With transition-state theory on ωB97M-V//r2SCAN+rVV10, we obtain for the reaction O-H* + AlMe3 → O-AlMe2* + CH4 (AlMe3 = trimethylaluminium) at a full inhibitor layer of acetic acid (bound by AcOH + OH* → C2H3O2* + H2O; 3.4 per nm²), less one molecule per cell, on amorphous SiO2 with 4.1 OH per nm² (1.45 nm² cell, gas at 10 Pa) (remark: not checked against measurements; one patch of a glass that a learned potential made; the slab has a lower form; with estimated vibrations) a Arrhenius activation energy of the reaction from the adsorbed state (250 °C) of 0.78 eV, a log10 of the rate constant of the reaction from the adsorbed state in s⁻¹ (250 °C) of 5.6, a log10 of the reverse rate constant in s⁻¹ (250 °C) of -6.3, a Arrhenius activation energy of desorption of the gaseous product (250 °C) of 0.04 eV, a log10 of the rate constant of desorption of the gaseous product in s⁻¹ (250 °C) of 12.5 and a log10 of the reaction probability per collision (250 °C) of -2.5.

Calculations on WF6 adsorbed on a full inhibitor layer of aniline (bound by aniline → C6H6N* + ½ H2; 4.5 per nm²), less one molecule per cell, on bare (100) face of TiN (1.78 nm² cell) with rev-vdW-DF2//r2SCAN+rVV10 (remark: not checked against measurements; it binds more strongly between the inhibitors; the adsorbed precursor is ionized, so this holds only at about one per cell) yield a molecular adsorption energy (negative if bound) of -0.61 eV.

With HSE06, we obtain for a Mn dopant on a Ga site (MnGa) in IGZO (space group P2/m, monoclinic) (Ga and Zn ordered in rows, charge +2, spin 1, about Cs symmetry, nucleus: Mn with 5 O at 1.67 to 2.09 Å, part of the defect and with the most spin) a net spin on the atom (in its Voronoi cell) of 2.049 electrons, a net s spin on the atom (in its PAW sphere) of 0.012 electrons, a net p spin on the atom (in its PAW sphere) of 0.005 electrons and a net d spin on the atom (in its PAW sphere) of 2.017 electrons.

Calculations on dissociative electron attachment to gas-phase FeCl(CO)3 yielding Fe(CO)3⁻ + Cl with PBE0-D3(BJ)//ωB97X-D3(BJ) (remark: not checked against measurements; a ground state's spin is unsure) yield a thermochemical threshold energy at 0 K of 1.89 eV.

With rev-vdW-DF2, we obtain for subsurface interstitial H under the Al/Ir-terminated IrAl(110) surface (the most weakly bound atom of an adsorbed layer of 9.8 H atoms/nm² (5 per cell), with the others left on the surface, most stable site 2.15 to 4.3 Å deep) a largest displacement of a host atom (in the cell, from all its H atoms together) of 0.15 Å and a strain energy of the host lattice (in the cell, from all its H atoms together) of 0.49 eV.

With HSE06 on r2SCAN geometries, we obtain for an interstitial Zn impurity in hydrogenated silicon carbonitride dielectric (amorphous SiCN:H, [H] = 39 at.%) (mean over cells' lowest sites) (remark: not checked against measurements; the glass is a bond-switching model) a transition level above valence band (+2/0) of 1.35 eV.

With ωB97M-V/SMD//B3LYP-D4, we obtain for the intermediate in the aqueous cleavage of the Si-H bond of SiH2F-H by OH⁻ (3 further explicit waters, etchant at 1 mol/L, associative path; at this point: adduct) a Si-H Wiberg bond order (bond to the leaving group) of 0.89, an intrinsic atomic orbital charge on the central Si of 1.07 e, an intrinsic atomic orbital charge on the leaving H of -0.23 e and a Si-O Wiberg bond order (new bond) of 0.47.

With r2SCAN-D4/SMD//B3LYP-D4 with 12 explicit outer waters, we obtain for the aqueous equilibrium [WO3(OH)]⁻ + C3H4O4 ⇌ [WO2(C3H2O4)(OH)(H2O)]⁻ (ligand, in any protonation state: malonate) (remark: not checked against measurements, and ωB97M-V/SMD's mean absolute error on binding constants is 1.8 log units) a log10 of the equilibrium constant at 25 °C of 5.9.

With transition-state theory on r2SCAN+rVV10 (no better than guessing on published processes), we obtain for the initial uptake of MoCl5 after the inhibitor butanal (100 Pa; a layer with a one-molecule gap in each cell wherever it stays) on bare Mo(110) versus amorphous Si3N4 with 4.3 NH2 and 4.3 NH per nm² (precursor at 10 Pa) (remark: this method missed its lab check on sticking probabilities; first steps on ideal surfaces, not a film's selectivity; one patch of a glass that a learned potential made; the slab has a lower form; this approach missed its lab check on selectivity; uptake on Mo(110) is rough; uptake on Si3N4 may be too high) a log10 of the uptake rate on Mo(110) over that on Si3N4 (250 °C) of 0.0 and a log10 of the uptake rate on Mo(110) over that on Si3N4 (400 °C) of 0.1.

Calculations on an O vacancy in a stack of monoclinic HfO2(010) between Mo(110) electrodes with 5.6 more O per nm² (9.8 Å from the electrode's outer plane at interface 1, in the monoclinic HfO2, at a site bonded to 3 Hf, 9.4×10¹³ per cm²) with LAK (remark: one site in one model; not checked against measurements) yield a formation energy at the electrode's Fermi level (against O2 molecules) of 6.76 eV, a scavenging energy to move this site's O into the electrode (negative if favourable) (between the electrode's inner atoms) of 6.10 eV and an energy to move this site's O to the nearer interface (negative if favourable) of 2.95 eV.

Calculations on an O atom (bonded to 2 Si at 1.64 to 1.66 Å with an angle of 130°; 2.5 Å from the defect's centre; 0.9 Å into the amorphous SiO2 from the interface) at interstitial H (charge +1; 1.2 Å into the Si from the interface) in a stack of SiO2/Si(110) stack with r2SCAN ΔSCF on HSE06 geometries (remark: atoms' shifts narrowly missed their lab check; one small model of the interface; includes a wider rearrangement of the stack) yield a core-level O 1s binding-energy shift (relative to the same atom without the defect) of 0.94 eV.

Calculations on SiFI2* → SiFI* + I* on Ni/Si-terminated NiSi(111) with harmonic transition-state theory on RPBE//rev-vdW-DF2 (remark: the surface itself rearranges; an adsorbate has partly split) yield a log10 of the backward rate constant in s⁻¹ (300 °C, per site at unit coverages) of 5.9.

With r2SCAN, we obtain for Cl at the coincidence interface of Rh(111) with bcc Ta(110) (most stable site, one solute atom per 0.75 nm², matched at 6:5 surface cells, rotated by 19.5°, Ta strained by -0.4% and -2.4%) (remark: an idealized interface, with no sites tried inside the Ta) a shortest Cl-Rh distance from the solute of 2.30 Å, a shortest Cl-Ta distance from the solute of 2.43 Å, a Bader charge of the Cl solute of -0.58 e and a Voronoi volume of the Cl solute of 14.5 Å³.

With ωB97M-V/SMD//B3LYP-D4 with no outer waters, we obtain for aqueous [Ce(SO4)2(H2O)5] (distorted capped square antiprismatic, singlet, ligand bound by 4 sulfuryl O; ligand, in any protonation state: sulfate) a lowest Wiberg bond order from Ce to the ligand's sulfuryl O of 0.58, a highest Wiberg bond order from Ce to the ligand's sulfuryl O of 0.65, a lowest Wiberg bond order from Ce to water of 0.35 and a highest Wiberg bond order from Ce to water of 0.38.

With a mean-field microkinetic model on optB88-vdW//rev-vdW-DF2 (worse than guessing on published processes), we obtain for thermal ALD of Mo on Mo(110) from Mo(PhEt)2, then NH3 (doses: 10 Pa for 2 s then 100 Pa for 10 s, with 5 s purges, PhEt: ethylbenzene) (remark: this model missed its lab check; the model has no sink for the precursor's carbon, so any that stays limits growth; no growth of Mo, with solid MoN favoured; that may be false, as this functional puts deposition too far uphill; not yet steady) a net Mo growth per cycle (100 °C) of 0.00 atoms/nm².

Calculations on an O atom (bonded to 3 In and 1 Zn; 3.87 Å from the defect) at interstitial H (charge -1; as a hydroxyl; nearest metals In at 2.6 Å, In at 2.6 Å, Zn at 2.7 Å, In at 2.7 Å and Zn at 2.7 Å) in amorphous ternary oxide containing indium and zinc in a mole ratio of 1 to 1 with HSE06 on r2SCAN geometries (remark: such values missed their lab check; a learned potential made the glass; the structure isn't a minimum in HSE06; it may ionize in a larger cell; metals trap two of the electrons, and in HSE06 such forms are almost never as stable as charge +1; includes a lasting rearrangement of the glass) yield a quadrupole coupling C_Q of ¹⁷O of 1.58 MHz.